DFT results

When Cd2Hg8SeS3Te6 (Pm, monoclinic) is calculated with PBEsol, the energy of mixing from CdHg4Se2Te3 and CdHg4S2Te3 in the R3m structure is -0.192 meV/atom.